When K3TaTeSe3 [R3m, #160] is calculated with r²SCAN+rVV10, the volume per atom is 33 Å^3/atom.

When La6MnBr10 [P-1, #2] is calculated with r²SCAN+rVV10, the volume per atom is 33 Å^3/atom.

When Ba3SnRuO7 [I4mm] is calculated with r²SCAN, the volume per atom is 15 Å^3/atom.

When CuInZrSe3 [Cmcm, #63] is calculated with r²SCAN, the volume per atom is 23 Å^3/atom.

When La4IrGe2 [C2/m, #12] is calculated with r²SCAN, the volume per atom is 28 Å^3/atom.

We ran r²SCAN+rVV10 on C10H10N2O7S2Zn2 [C2/c, #15] and found that its volume per atom is 11 Å^3/atom.

When BaSrNiGa [R3m, #160] is calculated with r²SCAN+rVV10, the volume per atom is 33 Å^3/atom.

When ZnIBr2 [P1, #1] is calculated with r²SCAN+rVV10, the volume per atom is 33 Å^3/atom.